Simulation summary

crystal; case; theory; remark; O 1s XPS binding energy shift (initial-state approximation) referenced to the mean of all O sites in the defect-free film [eV]; initial-state oxygen 1s core-electron binding energy minus that of the same atom without the defect [eV]
InGaZnO4 in the amorphous phase; "O atom (bonded to 2 In, 1 Ga and 1 Zn; 2.91 Å from the defect) at an O vacancy (charge +2; the missing O was bonded to 1 In and 2 Zn; nearest metals In at 2.2 Å, Zn at 2.4 Å, Zn at 2.5 Å, Ga at 2.7 Å and Ga at 2.8 Å)"; r2SCAN; "not checked against measurements; a learned potential made the glass; without the cell's charged background, about 0.2 eV higher per unit of positive charge; with the core hole its sign may differ"; 0.38; -0.02